H-covered (0001) surface of AlN, neutral Sc atom on Al's site, H on 3 of every 4 surface atoms, 1.00 nm² slab cell
functional: RPBE//r2SCAN+rVV10
remark: r2SCAN+rVV10 missed its lab check; includes a rearrangement of the surface
energy change on moving the solute from the fifth atomic layer to a covered top-layer site (negative if favourable): -1.12 eV
segregation energy E(threefold top-layer site) − E(atomic layer 5): -1.12 eV
third-atomic-layer segregation energy referenced to the fifth atomic layer (negative if exothermic): 0.09 eV